Calculated properties

Calculations on the (100) surface of VRuNiGa (I-4m2) (3.8 Å film) with r²SCAN+rVV10 yield a work function of 4.8 eV. With MGGAC, we obtain for a (0001) film of Sc3Zr (about 8 Å thick) a work function of 4.0 eV. Calculations on the (001) surface of Ti3Cu2O (P4132, #213) (5.0 Å film) with BEEF-vdW yield a work function of 4.0 eV. Calculations on the (10-10) surface of Ca2Pd6Sb3 (P-62m, #189) (19.7 Å film) with optB88-vdW yield a work function of 3.8 eV.